Simulation summary

DD-PBE0 gives N_O in a-InGaZnO₄ (cooling rate 270 K/ps) (O site originally coordinated by two Ga at 1.90 and 2.04 Å and two In at 2.12 and 2.30 Å) (remark: a learned potential made the glass; not checked against measurements, and a related check on crystals missed; one site in one model) an energy change on filling the oxygen vacancy from ½N₂ (charge 0 before and -1 after, Fermi level at the conduction band edge, negative if favourable) of -0.32 eV and an energy change on filling the oxygen vacancy from ½N₂ (charge +2 before and -1 after, Fermi level at the conduction band edge, negative if favourable) of 0.11 eV.